* rock-salt LaP (Fm-3m): PBEsol density of states within about 0.4 eV of the Fermi energy 0.210 states/eV per atom, isotropic shear modulus μ (Hill approximation) 46.45 GPa, VRH-averaged elastic modulus E 116.3 GPa, elastic constant C11 181.5 GPa, elastic constant C12 26.52 GPa, elastic constant C44 32.55 GPa
* Cu3Sn2Pb (R32, no. 155): HSE06 average volume per atom 20 Å³/atom
* Li5NBr2 (Immm): r²SCAN average volume per atom 17 Å³/atom
* Ga2In2TeS3Se2 (P1, no. 1): PBEsol θD^el 203.4 K
* Ti3ReNi2 (P4/mmm, no. 123), [100] axis strained uniaxially by +3%: r²SCAN density of states within about 0.2 eV of the Fermi energy 1.035 states/eV per atom, strain energy per atom 6.670 meV/atom, uniaxial stress (tension positive) 5.344 GPa
* Mo2PtNi (Pmm2): HSE06 (remark: without LO-TO splitting) maximum zone-center phonon frequency (no LO-TO splitting) 240 cm-1
* SrGe2Te3 (P-3m1, no. 164): r²SCAN (remark: without LO-TO splitting) maximum zone-center phonon frequency (no LO-TO splitting) 160 cm-1
* Ca2SnO4 (Pbam, no. 55), biaxially strained by -3% in the (001) plane: PET-MAD-S 1.6 (machine-learned potential) softest optical mode frequency at q = 0 (negative if unstable) 112.5 cm-1
* In2Al2Te3S3 (Cm, no. 8): PET-MAD-S 1.6+D3(BJ) (machine-learned potential) compression modulus 27 GPa
* Be2Zn4Se2Te3S (Cm): HSE06 ΔEf -0.7 eV/atom
* PdZn2 (Fm-3m, no. 225): PBEsol (remark: without LO-TO splitting) maximum zone-center phonon frequency (no LO-TO splitting) 191 cm-1
* Ca5NbO6 (C2/m, no. 12): SevenNet-l3i5 (machine-learned potential) softest optical mode frequency at q = 0 (negative if unstable) 135.0 cm-1
* Pb3Ge3Si2 (Pmm2, no. 25): r²SCAN crystal density 6.519 g/cc, mean NN distance 2.583 angstrom, lattice constant a 4.173 angstrom, unit-cell parameter b 4.333 angstrom, c 12.62 angstrom, avg. NN distance at the Pb site (4 neighbors) 2.781 angstrom
* InAl2P2As (I-4m2, no. 119): SG4 compression modulus 77 GPa
* CaLaGa4 (Imm2, no. 44): r²SCAN average volume per atom 22 Å³/atom
* Cr8NiPd (Cmmm, no. 65): PBEsol (remark: doubtful: the cell and its end members may not have kept one structure) mixing enthalpy with respect to Fmmm Cr4Ni and Fmmm Cr4Pd -11.31 meV/atom
* Hf4PdGa (I422, no. 97): HSE06 ΔEf -0.4 eV/atom
* Ca3AtI5 (R3, no. 146): rVV10 ΔEf -1.9 eV/atom
* MgPd2Ga (P4/mmm, no. 123): PBEsol ab-plane ρ × λ 7.920 10⁻¹⁶ Ω m², (ρλ)_c 9.207 10⁻¹⁶ Ω m², Poisson's ratio (Voigt–Reuss–Hill average) 0.378
* NaGaIn2F6 (R-3m): HSE06 (remark: without LO-TO splitting) maximum zone-center phonon frequency (no LO-TO splitting) 515 cm-1
* GaAl3AsSb3 (R3m, no. 160): HSE06 softest optical mode frequency at q = 0 (negative if unstable) 44.10 cm-1
* Sc2SnO (R-3m, no. 166): PBEsol (remark: without LO-TO splitting) maximum zone-center phonon frequency (no LO-TO splitting) 429 cm-1
* InGaAl2P4 (Amm2, no. 38): LDA average volume per atom 21 Å³/atom
* ScSb2Se3SBr (Cm, no. 8): PBEsol compression modulus 29 GPa
* CuPt-ordered InAlP2 (R3m, no. 160), [0001] axis strained uniaxially by -1%: MACE-MPA-0 (machine-learned potential) average volume per atom 23 Å³/atom
* InGaSe2I2 (Cm, no. 8): r²SCAN (remark: doubtful: it includes the strain energy of another functional's geometry) ΔEf -0.7 eV/atom
* LaAlTa2O8 (Imm2, no. 44): HSE12 computed minimum vertical band gap 5.195 eV
* MoWSe6 (C2/m, no. 12): PBEsol computed electronic band gap 0.0 eV
* Ag2In5Al (I4/mmm, no. 139): LDA computed electronic band gap 0.0 eV
* Cu2STe (P-4m2, no. 115): MACE-MPA-0 (machine-learned potential) (remark: without LO-TO splitting) maximum zone-center phonon frequency (no LO-TO splitting) 271 cm-1
* MgCu2Ga2S5 (Cm, no. 8): r²SCAN average volume per atom 19 Å³/atom
* TaGe (Fdd2, no. 43): r²SCAN density of states within about 0.4 eV of the Fermi energy 0.762 states/eV per atom